First-principles data

Formula; Case; Functional; Remark; d_min(Ga–C) [Å]; Longest Ga-C bond distance [Å]; Length of the shortest bond from gallium to surface fluorine [Å]; Ga-F bond length to surface (max) [Å]; Height relative to the topmost heavy atom of the surface before adsorption [Å]
(0001) surface of AlN with three fluorine atoms for every four outermost aluminum atoms; "Ga atom (in C2H6Ga; bonded to 2 C, and to 2 F of the surface) of reacted GaMe3 (split into C2H6Ga (on Al and F) and CH3 (on Al)), 1.00 nm⁻² coverage"; r2SCAN+rVV10; "the slab has an unscreened polarization field; other products may be lower"; 1.91; 1.96; 1.99; 2.00; 1.2